| Formula | Symmetry | Case | Method | Result |
|---|---|---|---|---|
| Ni2Cu3 | - | (001) film, about 13 Å thick ({110} on the underlying cubic axes), with Co for the outermost Ni | PBE | mean distance to the nearest neighbour 2.475 Å; height between the outermost atoms 11.29 Å; distance from a replaced site to the nearest atom of the rest of the film 2.461 Å |
| CdZnS2 | Pm | neutral Zn-on-S antisite (site 5 of 6), 24-atom cell | PBE | calculated widest gap near the Fermi level 0.951 eV; calculated gap between filled and empty levels 0.000 eV |